{"compound": "ZnSiP", "space_group": "C2/m", "method": "DFT (r2SCAN)", "conduction-band effective mass [mₑ]": 0.30}
{"compound": "AgCr2S4", "space_group": "C2/m", "method": "DFT (r2SCAN)", "volume per atom [Å³/atom]": 18.4}
{"compound": "KCeCuTe3", "space_group": "Cmcm", "method": "r2SCAN+rVV10", "average atomic basin volume of potassium from Bader analysis [Å3]": 21.9, "average atomic basin volume of cerium from Bader analysis [Å3]": 20.7, "average atomic basin volume of copper from Bader analysis [Å3]": 16.5, "average atomic basin volume of tellurium from Bader analysis [Å3]": 43.7}
{"compound": "Pb3Y2Sn3S12", "space_group": "Pmc21", "method": "DFT (r2SCAN)", "Sn 5p PDOS per atom integrated over occupied states": 2.0, "S 3p PDOS per atom integrated over occupied states": 4.7, "centroid of the occupied S 3p PDOS (E_VBM = 0) [eV]": -2.14}